* elemental gallium (Ga) (Cmcm, #63), (010) surface, d$_{slab}$ = 8.0 Å: r2SCAN WF 4.48 eV [lab value: Ga (Cmce): work function = 4.12 eV (photoelectric)]
* monoclinic ordered Ge0.5Sn0.5Se0.25S0.25Te0.5 (Pm, no. 6): PBEsol mass density 6.034 g/cm³, average nearest-neighbor distance 2.805 Å, a-axis length 7.190 Å, unit-cell parameter b 4.149 Å, c-axis length 14.02 Å, angle β between the conventional lattice vectors a and c 99.78 degrees
* Ti6PdBi (Pm-3), neutral Bi vacancy, 32-atom cell: MS-PBEl electronic DOS in a window of about ±0.4 eV centered on the Fermi energy 1.195 states/eV per atom
* TiSiNbGe$_{3}$ (C2, #5), neutral Si-on-Nb antisite, 36 atoms/cell: HSE06 electronic DOS in a window of about ±0.4 eV centered on the Fermi energy 0.293 states/eV per atom
* clinopyroxene CaZnGe$_{2}$O$_{6}$, (001) surface, d$_{slab}$ = 10.5 Å: r2SCAN specific surface energy 0.94 J/m²
* GaAl$_{3}$PAs$_{3}$ (Amm2, #38), neutral Ga-on-P antisite, 64 atoms/cell: r2SCAN average outward displacement of the defect's nearest neighbors 0.109 Å, greatest distance moved by any host atom 0.150 Å
* Ru$_{5}$Pt$_{7}$ (Cm, #8), Au replacing Pt (site 1 of 7), sublattice concentration 1/21: PBEsol electronic DOS in a window of about ±0.4 eV centered on the Fermi energy 1.038 states/eV per atom
* Cu4In3Sn (Pmm2), Ga substituting for In (site 2 of 3), 1 in 12: r2SCAN substitution energy E$_{sub}$ 0.13 eV
* chalcopyrite silver thioaluminate (I-42d, #122): SCAN+rVV10 computed widest DOS gap near the Fermi level E$_{F}$ 2.409 eV, computed ε(lowest unoccupied) − ε(highest occupied) 2.409 eV [lab value: band gap = 3.13 eV (chalcopyrite)]
* Si$_{3}$GeSn$_{2}$ (P3m1, #156), neutral Si-on-Sn antisite (site 4 of 4), 36 atoms/cell: r2SCAN electronic DOS in a window of about ±0.4 eV centered on the Fermi energy 0.163 states/eV per atom
* BaSbAs (P3m1, #156), Al replacing As, sublattice concentration 1/9: PBEsol (remark: doubtful: the cells may differ in a second way, such as a distortion that only some of them made, so their differences needn't come from the stated change) electronic DOS in a window of about ±0.4 eV centered on the Fermi energy 0.422 states/eV per atom
* K$_{2}$AgCuF$_{6}$ (I4/mmm, #139), neutral K vacancy, 30-atom supercell, referenced to the pure elements: PBEsol defect formation energy 4.58 eV
* Ba$_{5}$SSe$_{4}$ (Immm, #71), P replacing Se (site 2 of 2), sublattice concentration 1/20: PBEsol substitution energy E$_{sub}$ 3.22 eV
* ferroelectric lithium metaniobate, Ir replacing Nb, sublattice concentration 1/8: PBEsol+SOC (remark: doubtful: the moment doesn't fit the electron count, so bands are partly filled on this k-mesh) total magnetization of the cell 1.177 μB, largest local magnetic moment (spin contribution) 0.604 μB, maximum absolute m$_{orb}$ over all atomic sites 0.209 μB
* V5BGe3 (P63/mcm), Al substituting for B, 1 in 4: LDA (remark: doubtful: it includes the strain energy of another functional's geometry) substitution energy E$_{sub}$ 2.24 eV
* LaN$_{2}$ (C2/c, #15), (010) surface, d$_{slab}$ = 8.2 Å: PBEsol electronic DOS in a window of about ±0.2 eV centered on the Fermi energy 0.586 states/eV per atom
* Sc$_{6}$GeSe$_{2}$S$_{3}$ (C2/m, #12): LDA electronic DOS in a window of about ±0.4 eV centered on the Fermi energy 0.473 states/eV per atom
* MgZn$_{5}$S$_{4}$Se$_{2}$ (Cm, #8), Ga replacing Zn (site 4 of 5), sublattice concentration 1/10: PBEsol substitution energy E$_{sub}$ 1.42 eV
* AuAl (P-6m2, #187), Ge replacing Al, sublattice concentration 1/12: HSE06 substitution energy E$_{sub}$ 1.06 eV
* SrCaScCuO$_{6}$ (F-43m, #216): MS2 (remark: doubtful: it includes the strain energy of another functional's geometry) formation enthalpy -2.10 eV per atom
* Cs$_{2}$TlAs (P2$_{1}$/m, #11), (010) surface, d$_{slab}$ = 5.0 Å: HSE06 specific surface energy 0.13 J/m²
* Hf3ZrNb2N6 (P-6m2), neutral Hf-on-Zr antisite, 48-atom cell: HISS electronic DOS in a window of about ±0.4 eV centered on the Fermi energy 0.260 states/eV per atom
* In$_{6}$GaP$_{4}$As$_{3}$ (Cm, #8), neutral As-on-In antisite (site 5 of 6), 42 atoms/cell: r2SCAN+D3(BJ) total magnetization of the cell 0.000 μB, largest local magnetic moment (spin contribution) 0.000 μB
* Cu$_{4}$MnSe$_{4}$ (I-42m, #121), (001) surface, d$_{slab}$ = 16.7 Å: BLYP electronic DOS in a window of about ±0.2 eV centered on the Fermi energy 0.438 states/eV per atom, spin polarization near the Fermi level 85.70 %, largest local magnetic moment (spin contribution) 3.522 μB